DFT results

crystal & symmetry & theory & 300 K resistivity of 8-nm-wide square nanowires from r2SCAN, corrected for spin-orbit interaction where applicable [micro-ohm cm] & r2SCAN Drude scattering time τ of electrons at room temperature, including any SOC correction [fs] & phonon-limited resistivity at 77 K from the Ziman formula (r2SCAN, including any spin-orbit correction) [micro-ohm cm] & Drude plasma energy at the r2SCAN level, with any correction for the spin-orbit interaction [eV] & (1/ρ)(dρ/dT) of the phonon-limited resistivity at room temperature in r2SCAN with any SOC correction [% per K] & resistivity anisotropy ρ$_{max}$/ρ$_{min}$ \\
\hline
LiHo4Al3 & I4/mmm & r²SCAN & 65.4 & 19.0 & 11.26 & 2.05 & 0.358 & 2.07 \\